Computed values

crystal	case	functional	remark	result
the reaction Rh(C2H4)2(Cp)* → Rh(C2H4)(Cp)* + C2H4* on Rh(111) precovered with 12.7 H per nm²	1.57 nm² cell	harmonic transition-state theory on r²SCAN+rVV10//rev-vdW-DF2	the same calculation in rev-vdW-DF2 missed its lab check on clean surfaces' barriers; only an estimate, as no saddle converged; the slab's lower magnetic state isn't used; may be too fast, as any rise to the separated fragments isn't counted	log10 of the forward rate constant in s⁻¹ (200 °C) 0.7; log10 of the forward rate constant in s⁻¹ (300 °C) 3.2; log10 of the forward rate constant in s⁻¹ (400 °C) 4.9
reaction Ir(EtCp)(cod)* → Ir(cod)* + (EtCp)* on Ir(211)	cod: 1,5-cyclooctadiene	harmonic transition-state theory on r²SCAN+rVV10//rev-vdW-DF2	the same calculation in rev-vdW-DF2 missed its lab check on barriers; an adsorbate's ring lies on the surface, and has nearly left its metal	log10 of the forward rate constant in s⁻¹ (200 °C) 7.7; log10 of the forward rate constant in s⁻¹ (300 °C) 8.8; log10 of the forward rate constant in s⁻¹ (400 °C) 9.5
(CH₃)₃CNH₂(ads) → CH₃C(CH₂)(CH₃)NH₂(ads) + H(ads) on Mo(110) at an I precoverage of 5.3 nm⁻²	lateral cell area: 1.12 nm²	harmonic transition-state theory on rev-vdW-DF2	this method missed its lab check on clean surfaces' barriers; may be too fast, as any rise to the separated fragments isn't counted	log10 of the forward rate constant in s⁻¹ (200 °C) 4.1; log10 of the forward rate constant in s⁻¹ (300 °C) 5.5; log10 of the forward rate constant in s⁻¹ (400 °C) 6.6
reaction Ru(Me-amd)2(CO)2* → Ru(CH3NC(CH3)NCH2)(Me-amd)(CO)2* + H* on Ru(10-15) precovered with 5.9 Si per nm²	1.69 nm² cell, Me-amd: N,N'-dimethylacetamidinate	harmonic transition-state theory on optB88-vdW//rev-vdW-DF2	the same calculation in rev-vdW-DF2 missed its lab check on clean surfaces' barriers; an adsorbed state may be short-lived; may be too fast, as any rise to the separated fragments isn't counted	log10 of the forward rate constant in s⁻¹ (200 °C) 5.3; log10 of the forward rate constant in s⁻¹ (300 °C) 6.8; log10 of the forward rate constant in s⁻¹ (400 °C) 7.9
elementary step *SiCH₃ → *CH₃ + *Si on the Co/Si-terminated (110) facet of CoSi₂	-	harmonic transition-state theory on rev-vdW-DF2	this method missed its lab check on barriers	log10 of the forward rate constant in s⁻¹ (200 °C) -3.4; log10 of the forward rate constant in s⁻¹ (300 °C) -0.6; log10 of the forward rate constant in s⁻¹ (400 °C) 1.4; log10 of the backward rate constant in s⁻¹ (300 °C, per site at unit coverages) 5.8